First-principles data

PBEsol+D3 gives Bi2NaS3F (space group #11) a cell volume per atom of 22 Å3/atom.

r2SCAN+rVV10 predicts that V3Cr2Al (space group P4/mmm) has an average DOS within approximately ±0.2 eV of the Fermi level of 0.695 states/eV per atom.

MS2 predicts that Pb2AlNbO6 (space group Fm-3m) has a CBM effective mass of 0.59 m0.

r2SCAN+rVV10 predicts that Sn4NiPd2 (space group #166) has an E_f of -0.3 eV atom⁻¹.